DFT results

1. Ru(10-10) with a terrace O coverage of 1.1 nm⁻², etch step *RuO3 + *O → RuO4(g) (the Ru is an adatom, and takes O from the terrace), lateral cell area of 0.92 nm²: r²SCAN+rVV10 (remark: not checked against measurements; a higher saddle may lie on the way; r2SCAN+rVV10's magnetism here may be an artefact; the saddle may be that of another motion) barrier height 0.68 eV, highest overall barrier between any state and a later state, with the desorption step counted 7.84 eV
2. pristine RuO2(110) surface, etch step *Ru + *OH + HBr(g) → *Ru-Br + H2O(g) (HBr turning OH into H2O; once the site has reacted with 1 HBr), lateral cell area of 1.18 nm²: RPBE//r²SCAN+rVV10 (remark: not checked against measurements; a better way to the gas may need less; its electronic state is in doubt; no saddle was found; r2SCAN+rVV10's magnetism here may be an artefact) highest overall barrier between any state and a later state, with the desorption step counted 1.38 eV
3. amorphous In-Ga-Zn-O (In:Ga:Zn = 1:2:1), O atom (bonded to 1 In and 3 Zn; 3.52 Å from the defect) at an O vacancy (charge 0; the missing O was bonded to 2 In, 1 Ga and 1 Zn; nearest metals Zn at 1.7 Å, In at 2.1 Å, In at 2.1 Å, Ga at 2.5 Å and In at 3.3 Å): r²SCAN (remark: not checked against measurements; a learned potential made the glass; with the core hole its sign may differ) initial-state ΔBE(O 1s) vs. the O mean in the defect-free film 0.16 eV, change in the atom's initial-state O 1s binding energy on introducing the defect -0.20 eV
4. otherwise uncovered (110) surface of GaAs, reaction CH3* + H* → CH4(g) (recombinative desorption) at two bonded surface atoms (Ga-CH3 and Sb-H), 1.35 nm² slab cell: RPBE//r²SCAN+rVV10 (remark: r2SCAN+rVV10 missed its lab check on barriers) forward activation energy 1.17 eV, reverse barrier from the adsorbed products 2.02 eV
5. InGaZnO4 (indium gallium zinc oxide) (P2/m, no. 10), (N(O) + V(Zn)) complex, ordered cation arrangement, at the O site with 2 Ga and 2 Zn nearest neighbours, mean distance 1.99 Å, net magnetization 1 μB in charge state +2 and 2 μB in charge state +1, metastable structure in charge state +2: DD-r²SCAN (remark: the same atoms are lower as another defect; the carrier changes its orbital on the way; such barriers missed their lab check, and real ones can be far lower) non-radiative electron-capture barrier by Marcus theory, starting from charge state +2 0.05 eV, hole capture barrier from Marcus theory (initial charge state +1) 0.00 eV
6. rutile TiO2 (P42/mnm), Os on Ti's site, charge +3, spin 1/2, about D2h symmetry, nucleus: O with 3 Ti at 1.85 to 2.00 Å, 4.61 Å from the atom with the most spin, mean of 4 alike: HSE06 isotropic hyperfine interaction with the oxygen-17 nucleus -1.04 MHz, anisotropic ¹⁷O hyperfine coupling constant b (A∥ = a + 2b) -0.55 MHz, e²qQ/h for ¹⁷O 1.70 MHz, asymmetry parameter η 0.88, Voronoi spin population of the atom 0.002 electrons, l = 1 component of the spin population in the atom's PAW sphere 0.002 electrons
7. PF3 adsorbed on Al-terminated Ni2Al3(10-11): detailed balance with unit sticking on optB88-vdW//rev-vdW-DF2 (remark: the same calculation in rev-vdW-DF2 missed its lab check on binding energies; an adsorbate has partly split; some starts fell apart, so it may be short-lived) log₁₀ of the desorption rate coefficient in s⁻¹ at 200 °C -3.5, log₁₀ of the desorption rate coefficient in s⁻¹ at 300 °C -0.1, log₁₀ of the desorption rate coefficient in s⁻¹ at 400 °C 2.2
8. alpha-Al2O3 (R-3c), Si on Al's site next to Zr on Al's site, charge -1, spin 1/2, about C1 symmetry, nucleus: O with 2 Al at 1.73 to 1.74 Å and 1 Zr at 2.10 Å, 2.1 Å from the atom with the most spin: PBEsol on HSE06 geometries (remark: this charge is never the stable one) isotropic hyperfine interaction with the oxygen-17 nucleus -5.28 MHz, anisotropic ¹⁷O hyperfine coupling constant b (A∥ = a + 2b) -4.88 MHz, e²qQ/h for ¹⁷O -2.44 MHz, Voronoi spin population of the atom 0.051 electrons